Q: What does r2SCAN+rVV10 give for the N interstitial (Nᵢ) in monoclinic arsenic selenide?
A: The distance from the N atom to its nearest neighbour, Se (charge -1) is 1.87 Å.

Task: estimate the r2SCAN+rVV10 result for polar orthorhombic (Pca21) HfO2 with Y on 6.25% of the cation sites and Ta on 6.25% of the cation sites ((001) film at -2% biaxial strain, one quasi-random Hf28Y2Ta2O64 cell).
Answer: mean Bader charge of Y 2.24 e, mean Bader charge of Hf 2.72 e, mean Bader charge of Ta 3.04 e and mean Bader charge of O -1.36 e

Task: estimate the rev-vdW-DF2 result for gaseous AlC11H16NO, the monomer of Al2(C9H10NO)2(Me)4 (C9H10NO has SMILES [O-]C1CCCc2cccnc21) (from the crystal with space group C2, 1 formula unit per primitive cell, an ordered model of a disordered crystal).
Answer: dipole moment 6.68 D

Task: estimate the r2SCAN ΔSCF on r2SCAN+rVV10 geometries result for a Cl atom (in AlCl2; bonded to Al; accepting an H bond from O) of reacted AlCl3 (split into AlCl2 (on O) and Cl (on Si)) on SiO₂ (amorphous, dried, strained and exposed Si, free OH: 1.4/nm²) (coverage 0.69 per nm²) (remark: its lab check passed, but had no case like this; one small patch, and a learned potential made the glass; the surface is metastable, as it has a lower form; other products may be lower).
Answer: core-level Cl 2p3/2 binding energy (from the vacuum level of the adsorbate-free surface, calibrated to one measured line) 205.13 eV